Computed values

[DFT-PBE] InZrCN, (110) film, about 9 Å thick (on the ordered crystal's own axes): DOS within ~0.2 eV of EF = 0.211 states/eV per atom
[DFT-PBEsol] ThCr2Si2-type Co2SrP2 (101) surface (I4/mmm), 7.1 Å thick film: DOS within ~0.2 eV of EF = 0.536 states/eV per atom, maximum local spin moment = 0.000 μ_B
[DFT (r2SCAN)] Ti3CN2 (C2/m), (100) surface, 9.0 Å film: DOS within ~0.2 eV of EF = 0.412 states/eV per atom
[WC] Mo (Im-3m), (001) surface, 9.4 Å film: DOS within ~0.2 eV of EF = 1.016 states/eV per atom